First-principles data

Y₂GeMoO₈ in I4̄, no. 82
functional: DFT (r2SCAN)
elastic constant (C11): 262 GPa
elastic constant (C12): 139 GPa
elastic constant (C13): 93.2 GPa
elastic constant (C33): 235 GPa
elastic constant (C44): 31.3 GPa
elastic constant (C66): 37.3 GPa

Bi₂GeSe₄ in R3̄m, no. 166, CB electrons
functional: r2SCAN with spin–orbit coupling
remark: The undoped crystal's own electrons and holes change the coefficient by 10 μV/K or more up to 10¹⁹ per cm³ at 600 K and up to 10¹⁹ at 900 K, and the second set's often at heavier doping and lower temperature too. Those values, of which some even have their sign reversed, hang on the gap, and on giving electrons and holes the same relaxation time. r2SCAN usually makes a gap too narrow. HSE06 gives these bands a gap of 0.33 eV
highest power factor over relaxation time (300 K): 1.9 ×10¹⁰ W/(m K² s)
highest power factor over relaxation time (600 K): 13 ×10¹⁰ W/(m K² s)
highest power factor over relaxation time (900 K): 35 ×10¹⁰ W/(m K² s)

churchite-(Y) (YPO₄·2H₂O)
functional: r2SCAN+rVV10
volume: 9 Å³ per atom

BaCaZnP₂ in Cmc2₁, no. 36, holes
functional: r2SCAN with spin–orbit coupling
remark: The undoped crystal's own electrons and holes change the coefficient by 10 μV/K or more up to 10¹⁸ per cm³ at 900 K, and the second set's often at heavier doping and lower temperature too. Those values hang on the gap, and on giving electrons and holes the same relaxation time. r2SCAN usually makes a gap too narrow. HSE06 gives these bands a gap of 1.18 eV
Seebeck coefficient at 300 K (doping 1e+18 per cm³): 502 μV/K
Seebeck coefficient at 300 K (doping 1e+19 per cm³): 310 μV/K
Seebeck coefficient at 300 K (doping 1e+20 per cm³): 150 μV/K
Seebeck coefficient at 300 K (doping 1e+21 per cm³): 39 μV/K